First-principles data

DFT-PBEsol run on Cu2ZrTeI4 in I4, no. 79 finished: E_f = -0.40 eV per atom
DFT-HSE06 run on cadmium oxide (CdO) in P4_2/mnm, no. 136 finished: E_f = -1.00 eV per atom; vs observed: CdO (monteponite, Fm-3m): formation enthalpy -256.1 kJ/mol (298 K)
DFT-r2SCAN run on magnesium platinum tin antimonide (Mg3Pt3SnSb2) in Imm2, no. 44 finished: E_f = -0.77 eV per atom
DFT-r2SCAN run on strontium magnesium germanide (SrMg3Ge) in I4mm, no. 107 finished: E_f = -0.32 eV per atom
r2SCAN+rVV10 run on indium tin iodide (InSn2I5) in I4/mcm, no. 140 finished: E_f = -0.51 eV per atom
DFT-r2SCAN run on potassium scandium sulfide (KScS2) in R-3m, no. 166 finished: E_f = -2.03 eV per atom
DFT-r2SCAN run on Zr3TeSe in I4mm finished: E_f = -1.02 eV per atom
DFT-r2SCAN run on Li2B2Se5 in Cmcm finished: E_f = -0.60 eV per atom
DFT-r2SCAN run on K2Ta3O4F9 in P-6m2, no. 187 finished: E_f = -3.34 eV per atom
DFT-r2SCAN run on beryllium gallium oxide (BeGa2O4) in Fd-3m, no. 227 finished: E_f = -2.24 eV per atom
DFT-r2SCAN run on BiGeTe in P4/nmm finished: E_f = 0.09 eV per atom
DFT-r2SCAN run on Nb2Zn3Ga3 in R-3m finished: E_f = -0.28 eV per atom
r2SCAN+rVV10 run on HfBr2Cl2 in P2/c finished: E_f = -1.87 eV per atom
DFT-r2SCAN run on LiMg2Ru in Fm-3m finished: E_f = 0.03 eV per atom
DFT-r2SCAN run on Lu4Nb3O12(AsO4) in C2, no. 5 finished: E_f = -3.21 eV per atom
DFT-PBEsol run on Sc2Zr3S7 in C2/m finished: E_f = -1.83 eV per atom
DFT-r2SCAN run on Ba(BH4)Br in R3m, no. 160 finished: E_f = -0.91 eV per atom
r2SCAN+rVV10 run on cesium lithium cobalt bromide (Cs2LiCoBr6) in P-3m1, no. 164 finished: E_f = -1.41 eV per atom
DFT-r2SCAN run on sodium hafnium sulfide (NaHf2S4) in P2/m, no. 10 finished: E_f = -1.77 eV per atom
DFT-r2SCAN run on magnesium beryllium silicide (MgBe2Si2) in I4/mmm, no. 139 finished: E_f = 0.10 eV per atom
DFT-r2SCAN run on magnesium rhodium oxide (MgRh2O4) in Pnma, no. 62, spin-unpolarized finished: E_f = -1.42 eV per atom
DFT-r2SCAN run on zirconium hydride (Zr4H5) in P-42m, no. 111 finished: E_f = -0.53 eV per atom
r2SCAN+rVV10 run on Li3NbOCl5 in P2/m, no. 10 finished: E_f = -2.09 eV per atom
DFT-r2SCAN run on iridium aluminum germanide (Ir2Al2Ge) in P-3m1, no. 164 finished: E_f = -0.64 eV per atom
DFT-r2SCAN run on gallium tin germanide (GaSn8Ge) in I-4, no. 82 finished: E_f = 0.03 eV per atom
DFT-r2SCAN run on cesium rhodium arsenide (CsRh2As2) in I4/mmm, no. 139 finished: E_f = -0.73 eV per atom
r2SCAN+rVV10 run on thallium tin chloride (TlSnCl3) in Cc, no. 9 finished: E_f = -1.21 eV per atom
r2SCAN+rVV10 run on LiAgGe2Te3 in R3m, no. 160 finished: E_f = -0.23 eV per atom
DFT-r2SCAN run on ordered Na0.5Li1.5Hg in P6/mmm, no. 191 finished: E_f = -0.24 eV per atom
r2SCAN+rVV10 run on silver indium rhodium fluoride (Ag2InRhF8) in Cm, no. 8 finished: E_f = -1.90 eV per atom
DFT-r2SCAN run on scandium platinum silicide (Sc5Pt4Si6) in Immm, no. 71 finished: E_f = -1.16 eV per atom
DFT-PBE run on In6Te5Se4 in P31m, no. 157 finished: E_f = -0.39 eV per atom